Calculated properties

Within DFT-r2SCAN, Hf4N3 [R3m] is found to have a tensile strain at the peak stress of 12 % and an ideal tensile strength along c of 28.6 GPa.
HoCu4Au [F-43m] was studied in DFT-r2SCAN, where its tensile strain at the peak stress equals 20 % and its ideal tensile strength along a cube axis equals 14.1 GPa.
ScW2Re2C4 [P63mc] was studied in DFT-r2SCAN, where its tensile strain at the peak stress equals 13 % and its ideal tensile strength along c equals 56.4 GPa.